r2SCAN+rVV10 predicts that the (103) Bi2O2Te surface (I4/mmm) has a γ_surf of 0.62 J m⁻².
r²SCAN gives the (20-21) InCdMg6 surface (P-6m2) a γ_surf of 0.68 J m⁻².
r²SCAN gives the (010) Al4Ag5 surface (Cmcm) a γ_surf of 0.85 J m⁻².
r²SCAN predicts that the (20-21) Cu7Ge surface (P-6m2) has a γ_surf of 1.44 J m⁻².
r²SCAN gives the (021) surface of Lu3Co2Si3 (Cmcm) a γ_surf of 1.66 J m⁻².
r²SCAN gives the (103) Co2Fe surface (P4/mmm) a γ_surf of 2.56 J m⁻².
r²SCAN predicts that the (11-20) surface of NiRh3Cd2 (R-3m) (no spin) has a γ_surf of 1.63 J m⁻².
r2SCAN+rVV10 predicts that the (101) BiY2O2 surface (I4/mmm) has a γ_surf of 1.03 J m⁻².
r²SCAN predicts that the (20-21) GaZr4C2 surface (P63/mmc) has a γ_surf of 1.94 J m⁻².
r2SCAN+rVV10 predicts that the (201) Bi2La2Ca surface (P4/mbm) has a γ_surf of 0.90 J m⁻².
r2SCAN+rVV10 predicts that the (201) fct PtCo surface has a γ_surf of 2.45 J m⁻².
r²SCAN gives the (0001) Au6Ca2Sb surface (P-3) (alt. termination) a γ_surf of 0.60 J m⁻².
r2SCAN+rVV10 gives the (111) W2N3 surface (Cm) a γ_surf of 2.64 J m⁻².
r2SCAN+rVV10 gives the (110) surface of ThTaN3 (Pm-3m) a γ_surf of 0.84 J m⁻².
r²SCAN gives the (100) surface of Cu2MgIn2S5 (Cm) (remark: may be polar) a γ_surf of 0.67 J m⁻².
r²SCAN predicts that the (100) Fe4Tc surface (Fmmm) has a γ_surf of 2.63 J m⁻².
r²SCAN gives the (123) SnMgCu2Te4 surface (I-4) (remark: may be polar) a γ_surf of 0.41 J m⁻².
r2SCAN+rVV10 gives the (010) YPSe4 surface (P-1) a γ_surf of 0.25 J m⁻².
r²SCAN predicts that the (015) surface of VFe4 (Fmmm) has a γ_surf of 2.48 J m⁻².
r²SCAN gives the (130) Nb3GeC surface (Cmcm) a γ_surf of 1.76 J m⁻².
r2SCAN+rVV10 gives the (001) surface of PbY2Te4 (P2/m) (another cut) (remark: may be polar) a γ_surf of 0.69 J m⁻².
r²SCAN gives the (101) surface of FeCo2B (Pnma) a γ_surf of 2.69 J m⁻².
r²SCAN gives the (11-20) Ag5Ba surface (P6/mmm) a γ_surf of 0.77 J m⁻².
r²SCAN predicts that the (20-1) surface of Pb5Cu10Hg3Zn2S20 (C2) has a γ_surf of 0.38 J m⁻².